Simulation summary

Compound; Symmetry; System; Functional; Remark; Result
BAlSb₂; R3m; under biaxial strain of +1% in the (0001) plane, other dimensions fixed; vdW-DF-C09; doubtful: the average over energy may be far from the value at the Fermi level itself, and can even change the other way; density of states within about 0.2 eV of the Fermi level 0.034 states/eV per atom
TaPbSe₂; P6̄m2; pressurized to 4 GPa; r2SCAN; -; "density of states within about 0.2 eV of the Fermi level 0.385 states/eV per atom; mean Fermi velocity 5.338 10⁵ m/s"
HfWCN; P3m1; same cell size and shape as HfNbCN; rev-vdW-DF2; -; "density of states within about 0.2 eV of the Fermi level 0.487 states/eV per atom; mean Fermi velocity 4.145 10⁵ m/s"
CaHg₂As₂; I4/mmm; -; PBEsol; -; density of states within about 0.2 eV of the Fermi level 0.396 states/eV per atom
Hf2ZrWN4; P2/m; -; PW91; -; density of states within about 0.2 eV of the Fermi level 0.296 states/eV per atom
SrFeNO₂; P4/mmm; -; r2SCAN; -; "density of states within about 0.2 eV of the Fermi level 0.432 states/eV per atom; spin polarisation near the Fermi level 46.45 %; largest spin moment on one atom 2.850 μB"
Ge3C; P63mc; -; PBE+D2; -; density of states within about 0.2 eV of the Fermi level 0.174 states/eV per atom
MoReS4; -; sheet, +1.6% biaxial strain in its plane; r2SCAN; -; "density of states within about 0.2 eV of the Fermi level 0.459 states/eV per atom; energy relative to the unstrained cell 2.209 meV/atom; mean in-plane stress, positive in tension 1.077 N/m"
LaNbCoAu; Amm2; -; AM05; -; "density of states within about 0.2 eV of the Fermi level 0.884 states/eV per atom; mean Fermi velocity 2.986 10⁵ m/s"
PtMoSe4; P3m1; -; MS2; doubtful; density of states within about 0.2 eV of the Fermi level 0.214 states/eV per atom
PtAg4; Im-3m; on the lattice of PtHg4; revTPSS; -; density of states within about 0.2 eV of the Fermi level 0.282 states/eV per atom
SnCuO₂; P4mm; -; rVV10; doubtful; density of states within about 0.2 eV of the Fermi level 0.359 states/eV per atom
O3-LiMoO₂; -; -; LDA+U; -; "density of states within about 0.2 eV of the Fermi level 0.250 states/eV per atom; mean Fermi velocity 6.536 10⁵ m/s"
TaRuIrCo; Pmmm; [100] axis strained uniaxially by -0.8%; PBEsol; -; "density of states within about 0.2 eV of the Fermi level 0.892 states/eV per atom; mean Fermi velocity 3.797 10⁵ m/s; energy relative to the unstrained cell 0.733 meV/atom; uniaxial stress, positive in tension -1.986 GPa"
LaNiZnSi; Cmmm; -; PW91; -; density of states within about 0.2 eV of the Fermi level 0.780 states/eV per atom
AgCuAl; R3m; -; PBE; doubtful; density of states within about 0.2 eV of the Fermi level 0.281 states/eV per atom
AgBiO3; R-3; +3.6% uniaxial strain along [0001], other dimensions held; r2SCAN; -; "density of states within about 0.2 eV of the Fermi level 0.583 states/eV per atom; energy relative to the unstrained cell 4.547 meV/atom; uniaxial stress, positive in tension 2.763 GPa"
VNbO₄; I4̄m2; -; optB88-vdW; -; "density of states within about 0.2 eV of the Fermi level 0.553 states/eV per atom; spin polarisation near the Fermi level 89.25 %; largest spin moment on one atom 1.652 μB"
Ag₂CuSn; Pmm2; [001], [100] shear strain component = +1.5%; rev-vdW-DF2; -; density of states within about 0.2 eV of the Fermi level 0.256 states/eV per atom
RuCoPtSi₆; I4mm; -; PBEsol; -; density of states within about 0.2 eV of the Fermi level 0.398 states/eV per atom
CuAgInSn; P3m1; -; PBEsol; -; "density of states within about 0.2 eV of the Fermi level 0.379 states/eV per atom; mean Fermi velocity 9.693 10⁵ m/s"
ScTi₃C₄; Cmmm; (010) biaxial strain, ε = -3%; PBE; -; "density of states within about 0.2 eV of the Fermi level 0.247 states/eV per atom; energy relative to the unstrained cell 34.16 meV/atom; mean in-plane stress, positive in tension -18.21 GPa"
V₂O₅; I4/mmm; pressurized to 16 GPa; PBE; -; density of states within about 0.2 eV of the Fermi level 0.263 states/eV per atom
TiTaAlC; P-3m1; -3% biaxial strain in the (0001) plane; rev-vdW-DF2; -; density of states within about 0.2 eV of the Fermi level 0.282 states/eV per atom
SrGaAl₂Si; P3̄m1; [11̄00] axis strained uniaxially by -2%; r2SCAN+SOC; -; density of states within about 0.2 eV of the Fermi level 0.269 states/eV per atom
Co₂NCl; P3m1; -; PBE; doubtful; "density of states within about 0.2 eV of the Fermi level 0.953 states/eV per atom; mean Fermi velocity 1.453 10⁵ m/s; spin polarisation near the Fermi level -30.07 %; largest spin moment on one atom 1.729 μB"
AlV; P6̄m2; (0001) biaxial strain, ε = -0.75%; LDA; -; "density of states within about 0.2 eV of the Fermi level 0.678 states/eV per atom; energy relative to the unstrained cell 1.706 meV/atom; mean in-plane stress, positive in tension -2.824 GPa"
MoTeO₄; Cmmm; -; PBEsol; -; "density of states within about 0.2 eV of the Fermi level 0.282 states/eV per atom; spin polarisation near the Fermi level 88.33 %; largest spin moment on one atom 1.646 μB"
TiNbO₄; Cmmm; [001] axis strained uniaxially by +3%; PBE; -; "density of states within about 0.2 eV of the Fermi level 0.671 states/eV per atom; energy relative to the unstrained cell 8.072 meV/atom; uniaxial stress, positive in tension 7.693 GPa"
TaMoS₂Se₂; P3m1; under biaxial strain of -2.25% in the (0001) plane, other dimensions fixed; PBE+D3(BJ); -; "density of states within about 0.2 eV of the Fermi level 0.443 states/eV per atom; energy relative to the unstrained cell 15.87 meV/atom; mean in-plane stress, positive in tension -5.913 GPa"
Nb4CN2; I4/mmm; -0.75% biaxial strain in the (001) plane; PBE; -; "density of states within about 0.2 eV of the Fermi level 0.474 states/eV per atom; energy relative to the unstrained cell 2.873 meV/atom; mean in-plane stress, positive in tension -4.809 GPa"
WHfS2Se2; P-6m2; -; r2SCAN; -; density of states within about 0.2 eV of the Fermi level 0.100 states/eV per atom